DFT results

SevenNet-0 (machine-learned potential) run on CoNiCuAl3 (Pmma), 2 + 2 superlattice finished: G_VRH = 22.05 GPa, modulus of elasticity (Hill average) = 63.01 GPa, Poisson's ratio (Voigt–Reuss–Hill average) = 0.428, polycrystalline P-wave velocity = 5.482 km/s, polycrystalline shear wave velocity = 1.938 km/s, Debye temperature Θ_D from the average sound velocity = 283.7 K
MACE-MPA-0 (machine-learned potential) run on iron scandium aluminum nitride (Fe₆ScAlN) (P4mm, no. 99), 1 + 1 superlattice (remark: doubtful: it relaxed to a cell whose proportions differ from the given one's by over 8%) finished: G_VRH = 60.02 GPa, modulus of elasticity (Hill average) = 159.4 GPa, maximum phonon frequency at Γ (simulation cell) = 494.2 cm⁻¹, Poisson's ratio (Voigt–Reuss–Hill average) = 0.328, polycrystalline P-wave velocity = 5.893 km/s, polycrystalline shear wave velocity = 2.983 km/s
PET-MAD-S 1.6 (machine-learned potential) run on titanium vanadium boride (TiVB₂) (P2₁/m, no. 11), 4 + 4 superlattice finished: G_VRH = 185.8 GPa, modulus of elasticity (Hill average) = 423.5 GPa, Poisson's ratio (Voigt–Reuss–Hill average) = 0.140, polycrystalline P-wave velocity = 9.328 km/s, polycrystalline shear wave velocity = 6.037 km/s, Debye temperature Θ_D from the average sound velocity = 921.3 K
PET-OMat-S (machine-learned potential) run on MgCdY6Al4 (P4/mmm), 1 + 1 superlattice finished: G_VRH = 29.73 GPa, modulus of elasticity (Hill average) = 75.96 GPa, elastic stiffness constant C11 = 72.98 GPa, elastic stiffness constant C12 = 49.15 GPa, elastic stiffness constant C13 = 49.82 GPa, elastic stiffness constant C33 = 68.63 GPa
MACE-MPA-0 (machine-learned potential) run on strontium magnesium indium oxide (SrMg₂InO) (P4/mmm, no. 123) finished: G_VRH = 25.50 GPa, modulus of elasticity (Hill average) = 66.56 GPa, elastic stiffness constant C11 = 67.38 GPa, elastic stiffness constant C12 = 57.76 GPa, elastic stiffness constant C13 = 39.05 GPa, elastic stiffness constant C33 = 108.2 GPa
PET-MAD-S 1.6 (machine-learned potential) run on Rh-Al-Ga compound Rh₂AlGa (Fm3̄m, no. 225), 1 + 1 superlattice finished: G_VRH = 88.20 GPa, modulus of elasticity (Hill average) = 227.8 GPa, Poisson's ratio (Voigt–Reuss–Hill average) = 0.291, polycrystalline P-wave velocity = 5.638 km/s, polycrystalline shear wave velocity = 3.059 km/s, Debye temperature Θ_D from the average sound velocity = 428.6 K
PET-OMAD-S (machine-learned potential) run on tantalum niobium boride (TaNbB₄) (P6/mmm, no. 191), 1 + 1 superlattice finished: G_VRH = 185.8 GPa, modulus of elasticity (Hill average) = 451.6 GPa, elastic stiffness constant C11 = 529.1 GPa, elastic stiffness constant C12 = 112.0 GPa, elastic stiffness constant C13 = 185.4 GPa, elastic stiffness constant C33 = 366.1 GPa
MACE-MPA-0 (machine-learned potential) run on Zr4MnFe3 (P4/mmm) finished: G_VRH = 56.85 GPa, modulus of elasticity (Hill average) = 148.4 GPa, elastic stiffness constant C11 = 238.9 GPa, elastic stiffness constant C12 = 71.80 GPa, elastic stiffness constant C13 = 70.98 GPa, elastic stiffness constant C33 = 237.9 GPa
DFT-PBEsol run on MnRhCoAl (F-43m) finished: G_VRH = 105.2 GPa, modulus of elasticity (Hill average) = 270.6 GPa, elastic stiffness constant C11 = 302.2 GPa, elastic stiffness constant C12 = 165.5 GPa, elastic stiffness constant C44 = 140.5 GPa, maximum phonon frequency at Γ (simulation cell) = 329.6 cm⁻¹
PET-OMat-S (machine-learned potential) run on Mn-Mo-Co-Ni compound MnMoCo₂Ni₄ (P4/mmm, no. 123), 1 + 1 superlattice finished: G_VRH = 102.0 GPa, modulus of elasticity (Hill average) = 259.4 GPa, elastic stiffness constant C11 = 281.3 GPa, elastic stiffness constant C12 = 160.6 GPa, elastic stiffness constant C13 = 135.6 GPa, elastic stiffness constant C33 = 279.8 GPa
PET-OMat-S (machine-learned potential) run on Ir2Sn2SeS (Pc), 2 + 2 superlattice finished: G_VRH = 67.17 GPa, modulus of elasticity (Hill average) = 169.5 GPa, maximum phonon frequency at Γ (simulation cell) = 369.9 cm⁻¹, Poisson's ratio (Voigt–Reuss–Hill average) = 0.261, polycrystalline P-wave velocity = 4.533 km/s, polycrystalline shear wave velocity = 2.576 km/s
EAM (force field) run on Co8FeAg (P2/c), 2 + 2 superlattice finished: G_VRH = 50.16 GPa, modulus of elasticity (Hill average) = 136.0 GPa, Poisson's ratio (Voigt–Reuss–Hill average) = 0.355, polycrystalline P-wave velocity = 5.025 km/s, polycrystalline shear wave velocity = 2.381 km/s, Debye temperature Θ_D from the average sound velocity = 349.2 K
PET-MAD-S 1.6 (machine-learned potential) run on Hf₃Zr₃Ge₂N (P31m, no. 157), 1 + 1 superlattice finished: G_VRH = 48.35 GPa, modulus of elasticity (Hill average) = 125.9 GPa, maximum phonon frequency at Γ (simulation cell) = 414.0 cm⁻¹, Poisson's ratio (Voigt–Reuss–Hill average) = 0.302, polycrystalline P-wave velocity = 4.380 km/s, polycrystalline shear wave velocity = 2.334 km/s
MACE-MPA-0 (machine-learned potential) run on SrPbH₂O₂ClBr (P3m1, no. 156), 1 + 1 superlattice finished: G_VRH = 14.07 GPa, modulus of elasticity (Hill average) = 37.48 GPa, elastic stiffness constant C11 = 60.73 GPa, elastic stiffness constant C12 = 27.43 GPa, elastic stiffness constant C13 = 24.93 GPa, elastic stiffness constant C33 = 58.54 GPa
PET-MAD-S 1.6 (machine-learned potential) run on InGa2AsPSb (Pmm2), 1 + 1 superlattice finished: G_VRH = 32.73 GPa, modulus of elasticity (Hill average) = 82.59 GPa, Poisson's ratio (Voigt–Reuss–Hill average) = 0.262, estimated Vickers hardness (empirical correlation) = 4.943 GPa, polycrystalline P-wave velocity = 4.399 km/s, polycrystalline shear wave velocity = 2.499 km/s
PET-OMat-S (machine-learned potential) run on zinc carbide (Zn₂C₃) (C2/m, no. 12) (remark: doubtful) finished: G_VRH = 37.54 GPa, modulus of elasticity (Hill average) = 102.4 GPa, maximum phonon frequency at Γ (simulation cell) = 1752 cm⁻¹, Poisson's ratio (Voigt–Reuss–Hill average) = 0.363, polycrystalline P-wave velocity = 6.125 km/s, polycrystalline shear wave velocity = 2.838 km/s
DFT-PBEsol run on TiNbAl2 (P4/mmm), 2 + 2 superlattice (remark: doubtful) finished: G_VRH = 67.82 GPa, Poisson's ratio (Voigt–Reuss–Hill average) = 0.287, polycrystalline P-wave velocity = 6.718 km/s, polycrystalline shear wave velocity = 3.673 km/s, Debye temperature Θ_D from the average sound velocity = 483.1 K
PET-OMat-S (machine-learned potential) run on scandium indium selenide (Sc₃InSe₆) (R3, no. 146) finished: G_VRH = 24.72 GPa, modulus of elasticity (Hill average) = 65.46 GPa, elastic stiffness constant C11 = 95.42 GPa, elastic stiffness constant C12 = 44.76 GPa, elastic stiffness constant C13 = 45.94 GPa, elastic stiffness constant C33 = 93.68 GPa
SevenNet-0 (machine-learned potential) run on Eu₂Li₂Te₂HF (P2₁/m, no. 11), 2 + 2 superlattice finished: G_VRH = 19.52 GPa, modulus of elasticity (Hill average) = 50.77 GPa, Poisson's ratio (Voigt–Reuss–Hill average) = 0.301, polycrystalline P-wave velocity = 3.436 km/s, polycrystalline shear wave velocity = 1.834 km/s, Debye temperature Θ_D from the average sound velocity = 220.3 K
PET-OMat-S (machine-learned potential) run on V4MnCrAl2 (P-4m2), 1 + 1 superlattice finished: G_VRH = 53.40 GPa, modulus of elasticity (Hill average) = 142.7 GPa, maximum phonon frequency at Γ (simulation cell) = 396.9 cm⁻¹, Poisson's ratio (Voigt–Reuss–Hill average) = 0.336, polycrystalline P-wave velocity = 6.111 km/s, polycrystalline shear wave velocity = 3.038 km/s
PET-MAD-S 1.6 (machine-learned potential) run on Nb-Pd compound NbPd (P4/nmm, no. 129) finished: G_VRH = 32.89 GPa, modulus of elasticity (Hill average) = 92.94 GPa, elastic stiffness constant C11 = 207.2 GPa, elastic stiffness constant C12 = 204.1 GPa, elastic stiffness constant C13 = 135.4 GPa, elastic stiffness constant C33 = 242.6 GPa
SevenNet-0 (machine-learned potential) run on La₂Ni₂SnSiN₂ (P4mm, no. 99), 1 + 1 superlattice finished: G_VRH = 36.23 GPa, modulus of elasticity (Hill average) = 99.72 GPa, maximum phonon frequency at Γ (simulation cell) = 598.5 cm⁻¹, Poisson's ratio (Voigt–Reuss–Hill average) = 0.376, polycrystalline P-wave velocity = 5.106 km/s, polycrystalline shear wave velocity = 2.276 km/s
PET-OMat-S (machine-learned potential) run on hafnium zinc nitride (Hf₂ZnN) (Cmcm, no. 63) finished: G_VRH = 92.39 GPa, modulus of elasticity (Hill average) = 230.2 GPa, maximum phonon frequency at Γ (simulation cell) = 545.5 cm⁻¹, Poisson's ratio (Voigt–Reuss–Hill average) = 0.246, polycrystalline P-wave velocity = 4.787 km/s, polycrystalline shear wave velocity = 2.780 km/s
PET-MAD-S 1.6 (machine-learned potential) run on Hf-Zr-Pt compound HfZr₂Pt₃ (Immm, no. 71) finished: G_VRH = 57.33 GPa, modulus of elasticity (Hill average) = 154.3 GPa, maximum phonon frequency at Γ (simulation cell) = 182.9 cm⁻¹, Poisson's ratio (Voigt–Reuss–Hill average) = 0.346, polycrystalline P-wave velocity = 4.202 km/s, polycrystalline shear wave velocity = 2.038 km/s